DFT results

formula	space group	method	remark	formation energy per atom [eV atom⁻¹]
Al1 Cd1 H5	Immm, #71	r2SCAN meta-GGA	-	0.1
O5 Ta1 V1	P-1, #2	r2SCAN meta-GGA	doubtful: it includes the strain energy of another functional's geometry	-2.8
Br2 Cl4 Hf1 Rb2	C2/m, #12	DFT (PBEsol)	-	-2.0
Ga3 Nb1 Ta4	I4/mmm, #139	SG4	-	-0.2
Ag1 Mg5 Rh1	P4/mmm, #123	TM	-	-0.1
Al1 B3 N4	R3m, #160	OFR2	doubtful: it includes the strain energy of another functional's geometry	-1.1
C2 Ga1 Ge1 Hf4	P-6m2, #187	DFT (PBEsol)	-	-0.9
Ba2 Cu1 Pt1 Zn6	Fm-3m, #225	AM05	doubtful: it includes the strain energy of another functional's geometry	-0.2
Bi5 S4 Si1	I4/m, #87	HSE06 hybrid DFT	-	0.0
Ga2 Nb1 Ta2	P4/mbm, #127	DFT (PBEsol)	-	-0.3
ordered GeS0.6Se0.4	Immm, #71	HSE06 hybrid DFT	doubtful: it includes the strain energy of another functional's geometry	-0.1
ordered HgSnTe0.5S0.5Se	Cm, #8	SevenNet-l3i5 (machine-learned potential)	doubtful: it includes the strain energy of another functional's geometry	-0.2